Calculated properties

PBEsol on r2SCAN+rVV10 geometries gives perovskite BaTiO₃:Na,Ta (2 Na_Ba + 2 Ta_Ti per 8 f.u.) (one fully relaxed SQS supercell, Cm symmetry, a_pc ≤ b_pc ≤ c_pc) (remark: this method missed its lab check) an ion-clamped dielectric constant in the a direction of 5.79, an ε_∞ (E ∥ b) of 5.79 and an optical dielectric constant along the c axis of 5.51.
PBEsol gives perovskite BaZrO3 with 1 La for Ba and 1 N for O in 8 formula units (lowest arrangement found, stress-free, space group P1, pseudocubic axes a ≤ b ≤ c) (remark: the same calculation in PBEsol on the r2SCAN+rVV10 structure missed its lab check) an ion-clamped dielectric constant in the a direction of 5.09, an ε_∞ (E ∥ b) of 5.09 and an optical dielectric constant along the c axis of 5.33.